formula  space group  method  distance to the next valence band [eV]
Rb₂Ge₂O₃  I2₁3  r2SCAN  1.75
Sn₁₂SrNa₁₀  I-43m  r2SCAN  0.00
RhBa₆As₂Br₃  C2/m  r²SCAN+rVV10  0.00
C₁₈H₁₁ClN₂S  P-1  r²SCAN+rVV10  0.05
Cs2KInBi2  Ibam  r²SCAN+rVV10  0.03
Pb₂InP₃O₁₁  P2₁/c  r2SCAN  0.00
LiNaTeCl₆  P-31c  r²SCAN+rVV10  0.00
TeSe2  C2  r²SCAN+rVV10  0.02